crystal & space group & case & method & lattice constant a [Å] & lattice constant b [Å] & lattice constant c [Å] & mean distance from the doped site to its 4 nearest neighbours [Å] & change in volume per atom [%] \\
\hline
MgSeO4 & Cmcm & Nb replacing Se, sublattice concentration 1/6 & DFT-PBE & 5.542 & 8.450 & 6.642 & 1.851 & 1.535 \\
GeSi5 & P-1 & C replacing Ge, sublattice concentration 1/4 & DFT-PBEsol & 3.805 & 6.594 & 10.03 & 2.028 & -5.530 \\